| Compound | Space group | Theory | Bulk modulus B [GPa] |
|---|---|---|---|
| Ag2Sr3Ge4 | C2/m | DFT (r2SCAN) | 52 |